Calculated properties

SrNiH6 (R-3m, No. 166), neutral V_Sr, supercell size: 32 atoms, reference: pure elements by LDA → E_form 8.25 eV
ordered ZnS0.75Te0.25 (Amm2, No. 38), neutral V_S (site 1 of 2), supercell size: 32 atoms, reference: pure elements by PET-OMat-S (machine-learned potential) → E_form 2.89 eV
Ti4NbMo3C4 (R3m, No. 160), neutral Ti_Mo, supercell size: 24 atoms, reference: pure elements by r²SCAN → E_form -1.09 eV
In2AlP3 (P21, No. 4), neutral V_In (site 1 of 2), supercell size: 24 atoms, reference: pure elements by GGA-PBEsol → E_form 4.13 eV
PbGe2F6 (C2/m, No. 12), neutral V_F (site 1 of 2), supercell size: 36 atoms, reference: pure elements by GGA-PBEsol → E_form 4.62 eV
CuBiHfS4 (Imma, No. 74), neutral S_i, supercell size: 28 atoms, reference: pure elements by r2SCAN-L (remark: doubtful: it includes the strain energy of another functional's geometry) → E_form 1.33 eV
VMoF6 (R-3, No. 148), neutral v_Mo, supercell size: 32 atoms, reference: pure elements by HSE06 (remark: doubtful: two programs disagree under PBEsol) → E_form 4.53 eV
ordered In0.25Al0.75As (I212121, No. 24), neutral V_Al (site 1 of 3), supercell size: 32 atoms, reference: pure elements by r²SCAN → E_form 4.42 eV
CoC6N6H3 (hexacyanocobaltic acid) (P-31m, No. 162), neutral N_i, supercell size: 32 atoms, reference: pure elements by r²SCAN → E_form 5.20 eV
ordered Mg0.125Zn0.875Se0.125Te0.875 (Cm, No. 8), neutral V_Te (site 7 of 7), supercell size: 32 atoms, reference: pure elements by HSE06 (remark: doubtful: it includes the strain energy of another functional's geometry) → E_form 3.34 eV
RbK2Bi (Fm-3m), neutral Rb-on-K antisite, 32-atom cell, from the pure elements by r2SCAN+D3(BJ) → E_form 0.12 eV
Hf2SnSe5Te (Cm, No. 8), neutral Sn_i, supercell size: 27 atoms, reference: pure elements by PET-MAD-S 1.6+D3(BJ) (machine-learned potential) → E_form 0.28 eV
Ti5Pt4NiGe5 (Cm, No. 8), neutral V_Ge (site 2 of 5), supercell size: 45 atoms, reference: pure elements by AM05 (remark: doubtful: it includes the strain energy of another functional's geometry) → E_form 4.32 eV
ZrPd14In (P4/mmm, No. 123), neutral V_Pd (site 1 of 5), supercell size: 32 atoms, reference: pure elements by r2SCAN+D3(BJ)-ATM → E_form 1.64 eV
TaW3Se7Te (P3m1, No. 156), neutral V_Se (site 6 of 7), supercell size: 48 atoms, reference: pure elements by HSE06 (remark: doubtful: it includes the strain energy of another functional's geometry) → E_form 3.50 eV
Nb3Sb (Pm-3n, No. 223), neutral V_Sb, 32-atom supercell, Sb-rich conditions by optB88-vdW (remark: doubtful: it includes the strain energy of another functional's geometry) → E_form 4.46 eV